[LDA] Ga6Te3Se2S, 2D form (remark: doubtful): CBM depth below vacuum = 4.31 eV
[LDA] Janus SnSSe, 2D form, 3-layer-thick film (remark: doubtful): CBM depth below vacuum = 6.32 eV
[PBEsol] orthorhombic Cu2SrO3 (No. 59), (100) face, 7.9 Å slab: CBM depth below vacuum = 4.31 eV
[r2SCAN] CdHg2Te3, (010) film, about 14 Å thick ({110} on the underlying cubic axes), with S for the outermost Te: CBM depth below vacuum = 5.02 eV
[LAK] monoclinic Ga3InAl2Sb6 (No. 8), (010) face, 13.1 Å slab: CBM depth below vacuum = 3.84 eV
[WC] rhombohedral In2CTe (No. 160), (11-20) face, 5.9 Å slab: CBM depth below vacuum = 4.20 eV
[PBEsol] monoclinic SnGe3Se2Te2 (No. 8), (010) face, 4.1 Å slab: CBM depth below vacuum = 3.95 eV
[LDA] trigonal Ca2BaSb2 (No. 164), (11-20) face, 7.6 Å slab: CBM depth below vacuum = 3.19 eV
[PBE] Al6C3SeS2, (10-10) film, about 10 Å thick ({11-20} on the underlying hexagonal axes), with In for the outermost Al: CBM depth below vacuum = 3.53 eV
[LDA] rhombohedral Al2Ga2InSb5 (No. 160), (11-20) face, 6.7 Å slab: CBM depth below vacuum = 4.77 eV
[PBE] tetragonal zirconium dioxide (No. 137), (100) face, 3.6 Å slab: CBM depth below vacuum = 2.74 eV [measured: ZrO2 (phase not stated): electron affinity 2.4 eV]
[PBEsol] tetragonal ZrHfSr2O6 (No. 87), (100) face, 8.6 Å slab: CBM depth below vacuum = 2.21 eV